DFT results

Task: estimate the HSE06@PBE result for rutile zinc fluoride.
Answer: calculated smallest direct gap 5.983 eV
When it is measured, the band gap is 7.0 eV.